Computed values

ZrN in No. 225, bound F–vacancy pair, with the vacancy on the Zr site,, F with 3 Zr and 4 N neighbors
functional: r2SCAN meta-GGA
remark: rough, from a coarse k-mesh
relaxation volume: 3.5 Å³

GaN in No. 186, ordered alloy with indium at a site fraction x = 1/2 on the gallium sublattice, hexagonal wurtzite, P3m1-symmetric GaInN₂ cell with no net charge, containing pure In (0001) atomic layers, stretched along [0001], free of lateral and shear stress
functional: r2SCAN meta-GGA
true tensile stress (at 15% tensile strain): 29.9 GPa
true tensile stress (at 16.2% tensile strain): 29.6 GPa
true tensile stress (at 17.5% tensile strain): 28.6 GPa

SiFN(CH3)2 adsorbed on Ru/Si-terminated CsCl-type RuSi(110)
functional: rev-vdW-DF2
remark: this method missed its lab check
formation energy (against CH4(g), NH3(g), SiH4(g), HF(g) and H2(g)): -1.23 eV

KAu₅ in No. 191, relaxed using the r2SCAN functional
functional: r2SCAN with spin–orbit coupling
product ρλ of resistivity and mean free path (constant mean free path, along a): 22.0 ×10⁻¹⁶ Ω m²
product ρλ of resistivity and mean free path (constant mean free path, along c): 13.7 ×10⁻¹⁶ Ω m²
product ρλ of resistivity and mean free path (constant mean free path, from the conductivity's mean over directions): 18.3 ×10⁻¹⁶ Ω m²

polar orthorhombic (Pca21) ZrO2 with La on 6.25% of the cation sites and W on 3.12% of the cation sites, stress-free, one quasi-random Zr29La2WO64 cell, single domain, axis 1 the long one and 3 along the polarization as counted from fluorite
functional: DFT-LDA
remark: not checked against measurements
elastic constant C11: 364 GPa
elastic constant C22: 377 GPa
elastic constant C33: 350 GPa
elastic constant C23: 133 GPa
elastic constant C13: 122 GPa
elastic constant C12: 155 GPa

Nb(110) + 4.9 Cl nm⁻² (terrace), etch step *NbCl3 + *Cl → NbCl4(g) (the Nb is an adatom, and takes Cl from the terrace), surface area of 1.23 nm² per cell
functional: rev-vdW-DF2//r2SCAN+rVV10
remark: not checked against measurements
reaction energy (to the adsorbed products, before desorption): 0.36 eV
reaction energy (to the adsorbed product in its lowest form found): -0.01 eV

amorphous phase of Ir₆₅N₃₅, structure obtained by quenching the liquid
functional: LDA on PBEsol geometries
remark: some light atoms bonded to each other; partly a metal with trapped N2 molecules; its elements have begun to separate, so it may depend on the cell's size; not fully relaxed; a learned potential made the glass
density of states at the Fermi level: 0.72 states/(eV atom)

wurtzite CaO, at zero stress
functional: GGA-PBEsol
remark: not checked against measurements; the wurtzite cell's phonons weren't tested
energy relative to the rock-salt phase: 179.7 meV per formula unit